Calculated properties

Crystal & Space group & Case & Method & Result \\
\hline
RhIn2 & - & (10-10) film, about 13 Å thick, with Mg for the outermost In & DFT-PBEsol & work function 3.73 eV \\
RhIrTiMg & F-43m & - & DFT-r2SCAN & lattice constant a 6.149 Å \\